{"formula": "YAG (Y3Al5O12)", "sg": "Ia-3d", "xc": "a fit to the RPA's screening (on r²SCAN's bands)", "range-separation parameter μ [Å⁻¹]": 1.43}
{"formula": "Ba2Bi", "sg": "I4/mmm", "xc": "r²SCAN+rVV10", "plasma frequency along the a axis [eV]": 2.25, "b-axis plasma frequency [eV]": 2.25, "ωp,c [eV]": 0.52, "maximum directional plasma frequency ωp,max [eV]": 2.25}
{"formula": "B-Nb2O5", "sg": "C2/c", "case": "no spin", "xc": "r²SCAN", "formation energy per atom [eV atom⁻¹]": -2.9, "observed": "Nb2O5 (phase not stated): formation enthalpy = -1940 kJ/mol (298 K)"}
{"formula": "Zr6Sn2O", "sg": "P4/mnc", "xc": "GGA-PBEsol", "formation energy per atom [eV atom⁻¹]": -0.9}
{"formula": "Ag3SnTe3", "sg": "R-3", "case": "(11-20) surface", "xc": "r²SCAN+rVV10", "surface energy [J/m^2]": 0.4}
{"formula": "Au2InGa2", "sg": "P-3m1", "xc": "r²SCAN+rVV10", "shear modulus G [GPa]": 9, "Young's modulus [GPa]": 27}
{"formula": "Ba6Ga2O", "sg": "P21/c", "xc": "Boltzmann equation in r²SCAN", "relative coherence contribution to the lattice thermal conductivity at room temperature (BTE, r2SCAN) [%]": 18.15, "r2SCAN average phonon linewidth-to-frequency ratio at room temperature [%]": 5.3}
{"formula": "CaGaTi(PO4)3", "sg": "R3c", "xc": "r²SCAN+U", "formation energy per atom [eV atom⁻¹]": -2.8}
{"formula": "ordered Mg0.8Zn0.2Se", "sg": "R3m", "xc": "the Wannier-Mott model (on r²SCAN's masses and permittivity)", "remark": "by the Wannier-Mott model", "theoretical binding energy of the exciton associated with the optical gap [eV]": 0.09}
{"formula": "NaCu2Te2", "sg": "P-3m1", "case": "wavelength: 633, thickness: 10", "xc": "r²SCAN, from the optical spectrum", "Drude plasma energy ħω_p [eV]": 3.32}
{"formula": "stannite Cu2CdSiTe4", "sg": "I-42m", "xc": "r²SCAN+rVV10", "κph,a (300 K, r2SCAN BTE) [W m-1 K-1]": 5.43, "r2SCAN lattice thermal conductivity κL in the b direction at room temperature from the phonon Boltzmann equation [W m-1 K-1]": 5.43, "r2SCAN BTE lattice thermal conductivity along c at room temperature [W m-1 K-1]": 4.28, "phonon MFP at 50% of cumulative κL at room temperature from the Boltzmann transport equation with r2SCAN [nm]": 121.6, "r2SCAN-BTE orientationally averaged lattice thermal conductivity at room temperature in the isotopically pure limit [W m-1 K-1]": 5.12, "τ_4ph⁻¹/τ_tot⁻¹ for heat-carrying modes (r2SCAN-BTE, T = 300 K) [%]": 17.3}
{"formula": "NaNiIO6", "sg": "P312", "xc": "AMSET without the carriers' screening of phonons (r²SCAN's bands fitted to HSE06's, with spin-orbit coupling)", "AMSET-calculated electron mobility μe at 600 K [cm²/Vs]": 1, "(S²σ)_max (n-type, T = 600 K, AMSET) [μW/(cm K²)]": 2.4, "AMSET thermopower at n = 10¹⁹ cm⁻³ and T = 600 K [μV K⁻¹]": -560, "maximum n-type thermoelectric figure of merit at 600 K for an assumed κL": 0.14, "second-best-axis μn at 600 K computed with AMSET [cm²/Vs]": 1, "electron POP scattering rate at 600 K (undoped crystal) [per ps]": 536.7}
{"formula": "Sr3Ta4O12 (2 1 1)", "sg": "Im-3", "xc": "r²SCAN", "surface energy [J/m^2]": 1.5}
{"formula": "Pb3SnTe4", "sg": "R-3m", "case": "carriers: holes, per-atom: 0.1", "xc": "r²SCAN", "superconducting Tc at 0.1 holes/atom (r2SCAN) [K]": 10.6, "anisotropic Tc at a doping of 0.1 holes per atom (r2SCAN) [K]": 10.9, "λ (r2SCAN, 0.1 holes/atom)": 1.62, "logarithmic average phonon frequency ω_log at 0.1 holes per atom in r2SCAN [meV]": 6.7}
{"formula": "LaMg4Pd", "sg": "Pmma", "xc": "phonons alone in r²SCAN, at 300 K", "electronic mean free path ℓ at room temperature from r²SCAN, with any spin–orbit coupling correction included [nm]": 4.0, "ρph(300 K) [μΩ-cm]": 51.31}
{"formula": "Cd4TeSeS2", "sg": "I-42m", "xc": "HSE", "theoretical band gap [eV]": 1.6}